Computed values

formula & symmetry & case & functional & remark & E$_{seg}$ (hexagonal stacking, 0.4 Å from the fault midplane) [eV] & E$_{seg}$ (hexagonal stacking, 2.8 Å from the fault midplane) [eV] \\
\hline
cubic elemental silicon & Fd$\bar{3}$m & Sb_Si at the (111) intrinsic stacking fault, q = 0, incl. its charge carrier as under heavy doping, this site minus the bulk site & PBEsol on rescaled r2SCAN geometries (VASP) & not checked against measurements; may be wrong, to judge by measurements & -0.061 & -0.033 \\